DFT results

compound & symmetry & theory & result \\
\hline
C$_{10}$H$_{10}$N$_4$ & #18 & HSE06 & calculated minimum direct energy gap 4.10 eV; bandgap calculated with spin–orbit coupling (SOC) 3.86 eV \\
Ca2(Se2O5)(SeO3) & P-1 & GW (G0W0 from r²SCAN) & calculated minimum direct energy gap 6.20 eV; quasiparticle weight at the valence band maximum 0.78; quasiparticle residue at the bottom of the conduction band 0.82; bandgap calculated with spin–orbit coupling (SOC) 6.15 eV; calculated minimum direct band gap with spin-orbit coupling 6.20 eV \\
LiScMo$_2$O$_8$ & #164 & HSE06 & calculated minimum direct energy gap 5.22 eV; bandgap calculated with spin–orbit coupling (SOC) 5.20 eV \\
RbLa(NH2)4 & C2/c & HSE06 & calculated minimum direct energy gap 4.00 eV; bandgap calculated with spin–orbit coupling (SOC) 3.85 eV \\